Simulation summary

Crystal; Case; Functional; Remark; Result
O2 adsorbed on the hydroxylated monoclinic HfO2 (-111) surface (2.3 terminal OH/nm² and 2.3 bridging OH/nm²); coverage 0.76 per nm², intact; HSE06-D3//r2SCAN+rVV10; not checked against measurements; energy of adsorption, negative when adsorption is favorable -0.20 eV
C6H6 on Ru(10-11); -; optB88-vdW//rev-vdW-DF2; the same calculation in rev-vdW-DF2 missed its lab check; "Ead (negative = bound) -2.39 eV; formation energy ΔEf with respect to gaseous CH4 and H2 3.89 eV"
B2H6 on (2×1) Si0.5Ge0.5(100) with the dimer dangling bonds saturated by chlorine, one Cl per dimer atom; coverage 0.82 per nm², intact; rev-vdW-DF2//r2SCAN+rVV10; "not checked against measurements; one random arrangement of the alloy"; energy of adsorption, negative when adsorption is favorable -0.18 eV
adsorbed SiCl4 on bare Cu(100); coverage 0.99 per nm², intact; RPA@PBEsol//r2SCAN+rVV10; "not checked against measurements; at best metastable, as a reacted form is lower in r2SCAN+rVV10"; energy of adsorption, negative when adsorption is favorable -0.31 eV
N2O adsorbed on α-cristobalite SiO2(101) with 4.9 single silanols per nm²; coverage 0.61 per nm², intact; rev-vdW-DF2//r2SCAN+rVV10; the same calculation in r2SCAN+rVV10 missed its lab check; energy of adsorption, negative when adsorption is favorable -0.22 eV
SiH3CH3 adsorbed on Si-terminated IrSi(011) (axes b < a < c) precovered with 3.2 (Cp) per nm²; 1.57 nm² cell; optB88-vdW//rev-vdW-DF2; the same calculation in rev-vdW-DF2 missed its lab check on clean surfaces; Ead (negative = bound) -0.42 eV
Rh(acac)3 adsorbed on hydroxylated α-Al2O3(0001), with 15.3 bridging OH per nm²; coverage 0.73 per nm², intact; rev-vdW-DF2//r2SCAN+rVV10; not checked against measurements; energy of adsorption, negative when adsorption is favorable -0.73 eV
HfCp(NMe2)3 adsorbed on β-Si3N4(0001) with 6.0 NH2 and 6.0 NH per nm²; coverage 0.67 per nm², intact; ωB97M-V//r2SCAN+rVV10; not checked against measurements; energy of adsorption, negative when adsorption is favorable -0.86 eV
HBr on the hydroxylated (001) facet of anatase-phase TiO2 carrying 4.7 terminal OH groups per nm²; coverage 0.78 per nm², intact; ωB97M-V//r2SCAN+rVV10; "not checked against measurements; the real surface's reconstruction is left out; at best metastable, as a reacted form is lower in r2SCAN+rVV10"; energy of adsorption, negative when adsorption is favorable -0.32 eV
pyrrole adsorbed on bare Cu2O(111); coverage 0.81 per nm², intact; r2SCAN+rVV10; the surface is metastable, as it has a lower form; energy of adsorption, negative when adsorption is favorable -1.70 eV
adsorbed MoCl4 on β-phase Mo2N(001) with a mixed Mo–N termination; -; r2SCAN+rVV10//rev-vdW-DF2; "the same calculation in rev-vdW-DF2 missed its lab check; may include the slab's own magnetism"; "Ead (negative = bound) -6.46 eV; formation energy with Mo(s), HCl(g) and H2(g) as reference states -7.29 eV"
Ni(tmeda)Cl2 adsorbed on Ni/Si-terminated NiSi(111) precovered with 2.6 H per nm²; 1.54 nm² cell, tmeda: tetramethylethylenediamine; optB88-vdW//rev-vdW-DF2; "the same calculation in rev-vdW-DF2 missed its lab check on clean surfaces; an adsorbed state may be short-lived"; Ead (negative = bound) -1.97 eV
NH3 on the (110) surface of molybdenum precovered with 12.5 NH species per nm²; 1.12 nm² cell; r2SCAN+rVV10//rev-vdW-DF2; the same calculation in rev-vdW-DF2 missed its lab check on clean surfaces; "Ead (negative = bound) -0.65 eV; change in E_ads with respect to the pristine surface (positive = less strongly bound) 0.56 eV"
CH3 adsorbed on C49 TiSi2(021) with Si termination (a < c < b setting); -; RPBE//rev-vdW-DF2; the same calculation in rev-vdW-DF2 missed its lab check; "Ead (negative = bound) -2.16 eV; formation energy ΔEf with respect to gaseous CH4 and H2 0.21 eV"
Rh(CH2CHCH2)3 on O-precovered Rh(111) (10.2 O/nm²); 1.57 nm² cell; optB88-vdW//rev-vdW-DF2; the same calculation in rev-vdW-DF2 missed its lab check on clean surfaces; Ead (negative = bound) -1.46 eV
hexafluorobutadiene adsorbed on a free sheet of graphene; coverage 0.77 per nm², intact; rev-vdW-DF2//r2SCAN+rVV10; not checked against measurements; energy of adsorption, negative when adsorption is favorable -0.40 eV
atomic Cl adsorbed on Al/Sc-terminated Al3Sc(111) precovered with 8.6 Cl per nm²; 1.16 nm² cell; RPBE//rev-vdW-DF2; the same calculation in rev-vdW-DF2 missed its lab check on clean surfaces; "Ead (negative = bound) -2.70 eV; change in E_ads with respect to the pristine surface (positive = less strongly bound) 0.82 eV"
RuCpEt(CO)2 adsorbed on 4H-SiC(0001), with one OH on each top Si atom; coverage 1.02 per nm², intact; HSE06-D3//r2SCAN+rVV10; "not checked against measurements; an idealized termination"; energy of adsorption, negative when adsorption is favorable -0.66 eV
PCl3 on clean CoSi2(111) with a Si-Co-Si trilayer termination; coverage 0.91 per nm², intact; vdW-DF2; "not checked against measurements; at best metastable, as a reacted form is lower in r2SCAN+rVV10"; energy of adsorption, negative when adsorption is favorable -0.63 eV
hydroxylated bixbyite Y2O3(111) (3.1 bridging OH per nm²) with adsorbed HCl; coverage 0.52 per nm², intact; HSE06-D3//r2SCAN+rVV10; "not checked against measurements; at best metastable, as a reacted form is lower in r2SCAN+rVV10"; energy of adsorption, negative when adsorption is favorable -0.37 eV
Al(CH3)ClI/γ-TiAl(110) (Al-terminated); -; rev-vdW-DF2; "this method missed its lab check; some starts fell apart, so it may be short-lived"; "Ead (negative = bound) -1.82 eV; energy of formation from Al(s), CH4(g), HCl(g), HI(g) and H2(g) -3.23 eV"
Al(C2H5)2(EtCp) adsorbed on Al/Ir-terminated IrAl(110); -; rev-vdW-DF2; this method missed its lab check; "Ead (negative = bound) -3.36 eV; formation energy with Al(s), CH4(g) and H2(g) as reference states 6.37 eV"
Pt(MeCp)Me3 adsorbed on Ir(111), with a quarter layer of O in fcc hollows (2×2); coverage 0.98 per nm², intact; vdW-DF2; not checked against measurements; energy of adsorption, negative when adsorption is favorable -0.81 eV
AlMe3 adsorbed on bare AlN(10-10); coverage 1.08 per nm², intact; rev-vdW-DF2//r2SCAN+rVV10; "not checked against measurements; counts from the monomer, though the vapour can be largely dimers; at best metastable, as a reacted form is lower in r2SCAN+rVV10"; energy of adsorption, negative when adsorption is favorable -2.71 eV
PH3 adsorbed on bare In0.5Ga0.5As(110); coverage 0.69 per nm², intact; ωB97M-V//r2SCAN+rVV10; "the same calculation in r2SCAN+rVV10 missed its lab check; the alloy is an ordered stand-in"; energy of adsorption, negative when adsorption is favorable -0.75 eV
AlMe2Cl adsorbed on fluorinated monoclinic ZrO2(-111), with 18.0 F per nm²; coverage 0.75 per nm², intact; rev-vdW-DF2//r2SCAN+rVV10; "not checked against measurements; counts from the monomer, though the vapour can be largely dimers; the surface is metastable, as it has a lower form; at best metastable, as a reacted form is lower in r2SCAN+rVV10; a bond of the surface opens"; energy of adsorption, negative when adsorption is favorable -1.19 eV
SiH3OC(CH3)(CHC(CH3)(O)) adsorbed on Sc/Si-terminated ScSi(010) (axes c < a < b); -; rev-vdW-DF2; "this method missed its lab check; the program warned about an electronic state; a lower, chelated state may have been missed"; "Ead (negative = bound) -3.48 eV; formation energy (gas-phase reference states: CH4, H2O, SiH4, H2) 1.67 eV"
adsorbed H2 on bare Pt(111); coverage 0.94 per nm², intact; r2SCAN+rVV10; "this method missed its lab check; at best metastable, as a reacted form is lower in r2SCAN+rVV10"; energy of adsorption, negative when adsorption is favorable -0.08 eV
Ta(NMe2)5 adsorbed on bare rutile SnO2(110); coverage 0.78 per nm², intact; RPBE-D3//r2SCAN+rVV10; "not checked against measurements; partly dissociated, with a bond stretched by over 18%; the gap nearly closes, so it's sensitive to the cell and method; depends on the slab's thickness"; energy of adsorption, negative when adsorption is favorable -1.80 eV
AlH2Cl adsorbed on Al/Co-terminated CoAl(110); -; rev-vdW-DF2; this method missed its lab check; "Ead (negative = bound) -3.53 eV; formation energy with Al(s), HCl(g) and H2(g) as reference states -3.72 eV"
GaMe3 adsorbed on bare Ge(100), with buckled dimers (p(2×2)); coverage 0.78 per nm², intact; ωB97M-V//r2SCAN+rVV10; "the same calculation in r2SCAN+rVV10 missed its lab check; distant slab atoms move, so it may depend on the cell's size; at best metastable, as a reacted form is lower in r2SCAN+rVV10"; energy of adsorption, negative when adsorption is favorable -0.49 eV
H2O adsorbate on a substrate-free MoSe2 monolayer; coverage 0.66 per nm², intact; RPBE-D3//r2SCAN+rVV10; not checked against measurements; energy of adsorption, negative when adsorption is favorable -0.15 eV